Calculated properties

LDA gives the (100) surface of WCo2Pt in I-4m2 (7.3 Å film) (remark: doubtful: it includes the strain energy of another functional's geometry) a surface energy of 3.5 J/m2.